With HSE, we obtain for Ti on Si's site in ZrSiO4 (I41/amd) (remark: less sure for a partly filled d or f shell; the host's gap may be too narrow; this method missed its lab check) a charge-state transition level (0/−) referenced to the VBM of 5.40 eV and a charge-state transition level (0/−) under the CBM of 1.05 eV.
With DD-r2SCAN, we obtain for Na on Ca's site next to a vacancy of F in CaF2 (Fm-3m) (in its lowest form at each charge) (remark: not checked against measurements) a charge-state transition level (0/−) referenced to the VBM of 10.66 eV, a ∂(ε(0/-1) − E_VBM)/∂P of 35 meV/GPa and a d[EC − ε(0/-1)]/dP of 36 meV/GPa.
With rev-vdW-DF2, we obtain for OH on Sb's site in free-standing monolayer antimonene (buckled honeycomb) (remark: such values missed their lab check) a charge-state transition level (+/0) referenced to the VBM of -0.33 eV, a charge-state transition level (+/0) under the CBM of 1.55 eV, a position of the +1/0 defect transition level relative to E_vac of -5.29 eV, a charge-state transition level (0/−) referenced to the VBM of 1.19 eV, a charge-state transition level (0/−) under the CBM of 0.03 eV and a position of the 0/-1 defect transition level relative to E_vac of -3.76 eV.
With r²SCAN, we obtain for Bi on the Si site in sinoite (disilicon dinitride oxide) (net spin 0 μB at charge +1 and 1 μB at charge 0) (remark: this method missed its lab check) a charge-state transition level (+/0) referenced to the VBM of 1.15 eV and a charge-state transition level (+/0) under the CBM of 4.48 eV.
With r2SCAN+rVV10 on r2SCAN geometries, we obtain for an interstitial Ag impurity in hydrogenated silicon nitride dielectric (amorphous SiN:H, [H] = 20 at.%) (mean over cells' lowest sites) (remark: not checked against measurements; the glass is a bond-switching model; the guest binds to a flaw of the glass in some cells; charge or spin leaves the guest in some cells; inside a band) a charge-state transition level (2+/+) referenced to the VBM of -0.38 eV.
With DD-r2SCAN, we obtain for Mo on Ti's site in tetragonal SrTiO3 (I4/mcm) (net spin 2 μB at charge 0 and 3 μB at charge -1) (remark: depends on the cell's size; may include a distortion of the host itself) a charge-state transition level (0/−) referenced to the VBM of 3.08 eV and a charge-state transition level (0/−) under the CBM of 0.67 eV.
With DD-r2SCAN, we obtain for W on the Hf site paired with H at an interstitial site in monoclinic hafnium oxide (net spin 2 μB at charge +1 and 1 μB at charge 0, in a metastable form at charge +1) a charge-state transition level (+/0) referenced to the VBM of 3.95 eV and a charge-state transition level (+/0) under the CBM of 2.63 eV.
With r²SCAN, we obtain for C on O's site next to a vacancy of O in alpha-Al2O3 (R-3c) (net spin 1 μB at charge -1 and 0 μB at charge -2, in a metastable form at charge -2) (remark: this method missed its lab check) a charge-state transition level (−/2−) referenced to the VBM of 4.73 eV and a charge-state transition level (−/2−) under the CBM of 2.42 eV.
With r2SCAN with HSE06 band edges, we obtain for Re on the Y site in YAG (YAG) (Ia-3d) (remark: spin-orbit coupling matters here, and is left out; less sure for a partly filled d or f shell; a charge may not be stable; an unsure finite-size correction; the carriers may be the host's own; the host's gap may be too narrow) a charge-state transition level (4+/3+) referenced to the VBM of 0.06 eV and a charge-state transition level (4+/3+) under the CBM of 6.20 eV.
With HSE, we obtain for Ge on the La site in rhombohedral lanthanum aluminate (remark: r2SCAN misplaces the host's 4f levels; the host's gap may be too narrow; this method missed its lab check) a charge-state transition level (+/−) referenced to the VBM of 2.17 eV and a charge-state transition level (+/−) under the CBM of 3.31 eV.
Calculations on Si on the O site in cuprous oxide (Pn-3m) with r2SCAN with HSE06 band edges (remark: spin-orbit coupling matters here, and is left out; a charge may not be stable) yield a charge-state transition level (0/−) referenced to the VBM of 1.55 eV and a charge-state transition level (0/−) under the CBM of 0.48 eV.
Calculations on an extra Mo atom in amorphous GeSe (mean over cells' lowest sites) with PBEsol on r2SCAN geometries (remark: not checked against measurements; a learned potential made the glass; inside a band) yield a charge-state transition level (6+/5+) referenced to the VBM of -0.42 eV and a charge-state transition level (5+/2+) referenced to the VBM of -0.22 eV.